Calculated properties

According to DFT (LDA), Ge$_3$O$_8$Si [Immm] (-3.6% uniaxial strain along [100]) has a harmonic mean of the directional hole effective masses of 1.280 m_0, an energy difference ΔE with respect to the unstrained lattice of 19.32 meV/atom and a uniaxial normal stress (compression negative) of -19.69 GPa.
At the r2SCAN+D3(BJ) level, AlB$_3$N$_4$ [P-6m2] (at 4 GPa) shows a harmonic mean of the directional hole effective masses of 1.259 m_0.
At the rSCAN level, MgO$_3$Si ilmenite (at 2.5 GPa) (remark: doubtful) shows a harmonic mean of the directional hole effective masses of 2.353 m_0.
At the DFT-r2SCAN level, ZrTiO4 [P-4m2] (at 5 GPa) (remark: doubtful) shows a harmonic mean of the directional hole effective masses of 1.205 m_0.
At the DFT-PBE level, BeCd$_3$S$_3$Se [P3m1] shows a harmonic mean of the directional hole effective masses of 0.423 m_0.
At the RPBE level, Mg3F2Br4 [I4/mmm] (+2.4% biaxial strain in the (001) plane, other dimensions held) shows a harmonic mean of the directional hole effective masses of 1.661 m_0, an energy difference ΔE with respect to the unstrained lattice of 4.229 meV/atom and an average in-plane stress (tensile positive) of 1.044 GPa.
According to WC, NaCO2 [P21/c, #14] (remark: doubtful) has a harmonic mean of the directional hole effective masses of 5.629 m_0.
At the DFT (LDA) level, indium gallium phosphide (In$_2$GaP$_3$) [P3m1] (+1.5% uniaxial strain along [0001]) shows a harmonic mean of the directional hole effective masses of 0.127 m_0.
According to mBJ, LuAgSe2 [P212121] has a harmonic mean of the directional hole effective masses of 0.665 m_0.
According to DFT-PBE, GeSi$_9$ [R3m] (+1% uniaxial strain along [1-100]) has a harmonic mean of the directional hole effective masses of 0.204 m_0, an energy difference ΔE with respect to the unstrained lattice of 0.961 meV/atom and a uniaxial normal stress (compression negative) of 1.524 GPa.
At the DFT-PBE level, zinc tin chloride (ZnSnCl$_6$) [R-3] (remark: doubtful) shows a harmonic mean of the directional hole effective masses of 1.083 m_0.
At the DFT-PBEsol level, Al$_2$BGaP$_4$ [Pmm2] shows a harmonic mean of the directional hole effective masses of 0.299 m_0.